Task: estimate the rev-vdW-DF2 result for CH3C(CH)OH adsorbed on Al/Ru-terminated RuAl(110).
Answer: net Bader charge on the adsorbate -0.91 e, work function change on adsorption (one adsorbate per 1.01 nm²) -0.61 eV and highest harmonic wavenumber of the adsorbate 3452 cm-1

Task: estimate the rev-vdW-DF2 result for CF3C(O)CHC(CF)O on the (001) face of Al/Cu-terminated η2-CuAl in the b < c < a setting.
Answer: net Bader charge on the adsorbate -2.54 e, work function change on adsorption (one adsorbate per 1.48 nm²) 0.66 eV and highest harmonic wavenumber of the adsorbate 3132 cm-1

Task: estimate the r²SCAN+rVV10 result for AlEt3 adsorbed on α-cristobalite SiO2(101) with 4.9 F per nm² (adsorbed without dissociation, 0.61/nm²).
Answer: net Bader charge on the adsorbate 0.04 e and vacuum level shift on adsorption 0.16 eV

Q: What does rev-vdW-DF2 give for SiH2I* on Si-terminated CoSi2(111) precovered by CO* at 3.6 nm⁻² (supercell area of 1.12 nm²)?
A: The net Bader charge on the adsorbate is 0.06 e, the work function change on adsorption is -0.15 eV and the highest harmonic wavenumber of the adsorbate is 2113 cm-1.

Q: What does rev-vdW-DF2 give for CH3CH2I on Mo(110) precovered with 1.7 ethylbenzene molecules per nm² (1.75 nm² cell, PhEt: ethylbenzene) (remark: the search may have missed a lower arrangement of the layer)?
A: The net Bader charge on the adsorbate is -0.20 e, the work function change on adsorption is -0.13 eV and the highest harmonic wavenumber of the adsorbate is 3031 cm-1.

Task: estimate the rev-vdW-DF2 result for CH3CH2OH on Cp-precovered Ir(111) (1.9 Cp/nm²) (supercell area of 1.61 nm²) (remark: the layer has a lower arrangement that the search missed).
Answer: net Bader charge on the adsorbate 0.01 e, work function change on adsorption -0.17 eV and highest harmonic wavenumber of the adsorbate 3368 cm-1

Q: What does r²SCAN+rVV10 give for Ta(NMe2)5 adsorbed on bare θ-TaN(0001), ending in Ta (adsorbed without dissociation, 1.12/nm²) (remark: the surface is metastable, as it has a lower form; at best metastable, as a reacted form is lower in r2SCAN+rVV10)?
A: The net Bader charge on the adsorbate is -1.12 e and the work function change on adsorption is -2.29 eV.

Task: estimate the rev-vdW-DF2 result for Al(C2H5)Cp adsorbed on Al-terminated D023-ZrAl3(110) (remark: some starts fell apart, so it may be short-lived).
Answer: net Bader charge on the adsorbate -0.46 e, work function change on adsorption (one adsorbate per 1.47 nm²) -0.29 eV and highest harmonic wavenumber of the adsorbate 3142 cm-1

Q: What does rev-vdW-DF2 give for NH2NH adsorbed on Rh(111) precovered with 1.9 (EtCp) per nm² (1.57 nm² cell)?
A: The net Bader charge on the adsorbate is -0.20 e, the work function change on adsorption is -0.27 eV and the highest harmonic wavenumber of the adsorbate is 3360 cm-1.

Task: estimate the r²SCAN+rVV10 result for MoCl5 adsorbed on bare Al(111) (coverage 0.91 per nm², intact) (remark: some Bader basins are ill defined).
Answer: net Bader charge on the adsorbate -2.18 e

Task: estimate the rev-vdW-DF2 result for Al(dmap) adsorbed on Al-terminated Ni2Al3(10-11) (dmap: 1-dimethylamino-2-propoxide).
Answer: net Bader charge on the adsorbate -0.53 e, work function change on adsorption (one adsorbate per 1.21 nm²) -1.46 eV and highest harmonic wavenumber of the adsorbate 3033 cm-1

Task: estimate the rev-vdW-DF2 result for SiCH3 adsorbed on Si/Ti-terminated Ti5Si3(0001) (remark: the program warned about an electronic state).
Answer: net Bader charge on the adsorbate -0.63 e, work function change on adsorption (one adsorbate per 1.44 nm²) -0.19 eV and highest harmonic wavenumber of the adsorbate 3026 cm-1

Q: What does rev-vdW-DF2 give for (CH3)2NNH2 on Cp-precovered Ru(0001) (1.9 Cp/nm²) (supercell area of 1.59 nm²)?
A: The net Bader charge on the adsorbate is 0.12 e, the work function change on adsorption is -0.65 eV and the highest harmonic wavenumber of the adsorbate is 3315 cm-1.

Q: What does rev-vdW-DF2 give for SiH3 adsorbed on the Si-terminated NiSi2(111) surface precovered with 15.6 Si atoms/nm² (supercell area of 1.15 nm²) (remark: the surface itself rearranges; the layer rearranges into a lower form than its reference)?
A: The net Bader charge on the adsorbate is 0.12 e, the work function change on adsorption is -0.33 eV and the highest harmonic wavenumber of the adsorbate is 2160 cm-1.

Task: estimate the rev-vdW-DF2 result for SiH3N(CH3)2 on Ni/Si-terminated NiSi(111) + 1.9 dmap/nm² precoverage (1.54 nm² cell, dmap: 1-dimethylamino-2-propoxide) (remark: an adsorbed state may be short-lived; the layer has a lower arrangement that the search missed).
Answer: net Bader charge on the adsorbate -0.16 e, work function change on adsorption 0.56 eV and highest harmonic wavenumber of the adsorbate 3040 cm-1

Task: estimate the r²SCAN+rVV10 result for Si2H6 adsorbed on chlorinated monoclinic HfO2(-111), with 2.3 terminal Cl and 6.9 bridging Cl per nm² (coverage 0.76 per nm², intact) (remark: some Bader basins are ill defined).
Answer: net Bader charge on the adsorbate 0.01 e